Task: estimate the DFT (r2SCAN) result for monoclinic cobalt vanadium rhodium selenide CoVRhSe<sub>4</sub> (Cm, #8).
Answer: volume 18 Å³ per atom